Calculated properties

formula  space group  system  theory  remark  result
Ag2HgGeS2Se2  Fmm2  (110) surface, 11.5 Å film  HSE06 hybrid DFT  -  ionization energy 6.6 eV
Sr6SeTe5  C2/m  -  MACE-MPA-0 (machine-learned potential)  -  cell volume per atom 37 Å³/atom
tetragonal silver indium telluride AgInTe2  I-42d, #122  Sc_Ag defect, 1 out of 8  r2SCAN meta-GGA  -  energy of substitution -0.5 eV
cubic Ti-Au-Al compound TiAuAl  F-43m, #216  (110) face, 12.8 Å thick  r2SCAN meta-GGA  -  specific surface energy 2.0 J m⁻²
cubic manganese carbide Mn23C6  Fm-3m, #225  Al_Mn defect (3-fold site), 1 out of 23  r2SCAN meta-GGA  doubtful  highest spin moment of any atom 3.505 μB
Hf3C2  R-3m  -  r2SCAN meta-GGA  -  cell volume per atom 15 Å³/atom
trigonal C4 Si2 Ti1 W1  P3m1, #156  (11-20) face, 6.3 Å thick  N12  doubtful: it includes the strain energy of another functional's geometry  specific surface energy 2.1 J m⁻²
hexagonal Ba-Pd-Ga compound BaPd3Ga2  P6/mmm, #191  Cd_Ga defect, 1 out of 12  HSE06 hybrid DFT  -  energy of substitution 0.7 eV
hcp Al  -  Pb_Al defect, 1 out of 48  r2SCAN-L  -  density of electronic states g(E) within roughly 0.4 eV on either side of the Fermi level 0.440 states/eV per atom
tetragonal Ba-Mg-Ag-In compound BaMgAg2In  I-4m2, #119  (100) face, 6.8 Å thick  GGA-PBEsol  -  specific surface energy 0.7 J m⁻²
Bi2 Ge2 Se5  -  Br_Se defect (next to 3 Bi) in a sheet, Br doping level: 5%  r2SCAN meta-GGA  doubtful: the cells may differ in a second way, such as a distortion that only some of them made, so their differences needn't come from the stated change  work function φ 4.2 eV
tetragonal Sc-Ag compound Sc2Ag3  I4/mmm, #139  neutral Sc_Ag defect (next to 6 Ag and 8 Sc), 25-atom supercell  r2SCAN meta-GGA  -  density of electronic states g(E) within roughly 0.4 eV on either side of the Fermi level 0.752 states/eV per atom